DFT results

At the r2SCAN+U level, monoclinic Mo3FeO6 (#7) shows a theoretical energy gap of 0.95 eV.
At the DFT-HSE06 level, monoclinic ReBe4N5 (#4) shows a theoretical energy gap of 2.72 eV.
At the DFT-HSE06 level, AcTeBr (Pnma) shows a theoretical energy gap of 1.72 eV.
According to DFT-PBE, 4H-zinc(II) sulfide has a theoretical energy gap of 2.05 eV. When it is measured, the band gap is 3.85 eV (4H).
According to DD-RSH-CAM with spin-orbit coupling, NaLi2Sb (Fm-3m) has a theoretical energy gap of 1.21 eV.
According to DFT-HSE06, monoclinic magnesium indium selenide (MgIn2Se4) (#11) has a theoretical energy gap of 1.82 eV.
At the DFT-HSE06 level, trigonal Mo2LuCsO8 (#164) shows a theoretical energy gap of 5.58 eV.
At the DFT-HSE06 level, monoclinic cupric fluoride shows a theoretical energy gap of 4.75 eV.